First-principles data

Calculations on HgI2(s) (layered structure, space group I41/amd, 8 formula units per primitive cell) with rev-vdW-DF2 yield a ρ of 6.156 g/cm^3, a lattice constant a of 8.962 Å, a lattice constant c of 24.418 Å and a lowest optic mode frequency at the Brillouin-zone centre of 15 cm⁻¹. With r2SCAN+rVV10, we obtain for wurtzite Al0.67Sc0.33N co-doped with Ca (4.17% of cation sites) and Hf (4.17% of cation sites) (stress-free, one quasi-random Al28Sc16Hf2Ca2N48 cell) a ρ of 3.747 g/cm^3, an effective frequency of polar phonons polarized perpendicular to c of 593 cm⁻¹ and an effective frequency of polar phonons polarized along c of 476 cm⁻¹. Calculations on randomly placed Ni atoms on Mo sites in Mo (space group Im-3m) (12.0 per 100 lattice sites) with PBEsol yield a mass density of 10.3 g/cm^3 and a ΔV/V0 vs. the defect-free crystal with equal site count (uncertainty ≥ 0.5 percentage points) of -3.3 %. With r2SCAN+rVV10, we obtain for wurtzite GaN with Mg on 12.5% of the cation sites and W on 4.17% of the cation sites (stress-free, one quasi-random Ga40Mg6W2N48 cell) a ρ of 5.919 g/cm^3, an effective frequency of polar phonons polarized perpendicular to c of 521 cm⁻¹ and an effective frequency of polar phonons polarized along c of 485 cm⁻¹. With r2SCAN+rVV10, we obtain for Y,F-codoped t-Hf0.5Zr0.5O2 (P42/nmc) with 3.12% Y on the cation sublattice and 1.56% F on the anion sublattice (stress-free, one quasi-random Zr16Hf15YO63F cell) a ρ of 8.144 g/cm^3 and an effective polar-mode frequency of 172 cm⁻¹. Calculations on ZrO2, tetragonal, S.G. P42/nmc, cation sites 6.25% Ca and 12.5% Nb (stress-free, one quasi-random Zr26Nb4Ca2O64 cell) with r2SCAN+rVV10 yield a ρ of 5.893 g/cm^3. With rev-vdW-DF2, we obtain for solid Fe(C7H7O2)2 (C7H7O2 has SMILES COC([O-])=C1C=CC=C1) (molecular crystal, space group C2/c, 4 formula units per primitive cell) a ρ of 1.653 g/cm^3 and a length of the crystallographic unique axis of 5.903 Å. Calculations on monoclinic (P21/c) HfO2 with Lu on 6.25% of the cation sites and compensating vacancies on 1.56% of the O sites (clamped to the polar phase's (001) plane at +2% biaxial strain, in its own lowest orientation, one quasi-random Hf30Lu2O63 cell) with r2SCAN+rVV10 yield a ρ of 10.054 g/cm^3 and an effective polar-mode frequency of 343 cm⁻¹. With PBEsol, we obtain for chlorine atoms randomly occupying ruthenium lattice sites in Ru (space group P6_3/mmc) (3.1 per 100 lattice sites) a mass density of 12.3 g/cm^3 and a ΔV/V0 vs. the defect-free crystal with equal site count (uncertainty ≥ 0.5 percentage points) of 0.8 %. Calculations on Gd,Si-codoped t-Hf0.5Zr0.5O2 (P42/nmc) with 12.5% Gd and 6.25% Si on the cation sublattice and 3.12% of O sites vacant for charge compensation (stress-free, one quasi-random Hf13Zr13Gd4Si2O62 cell) with r2SCAN+rVV10 (remark: the tetragonal cell is distorted, and is tetragonal only on average) yield a ρ of 8.005 g/cm^3 and an effective polar-mode frequency of 255 cm⁻¹. Calculations on amorphous-phase SnO2 (over 5 cells of 105 atoms) with r2SCAN+rVV10 (remark: a learned potential made the glass) yield a density of 6.69 g/cm³. Calculations on solid Gd(C11H21Si2)3 (C11H21Si2 has SMILES C[Si](C)(C)c1cc[c-]([Si](C)(C)C)c1) (molecular crystal, space group P21/c, 4 formula units per primitive cell, hypothetical packing copied from the Y analogue) with rev-vdW-DF2 yield a ρ of 1.281 g/cm^3 and a length of the crystallographic unique axis of 13.529 Å.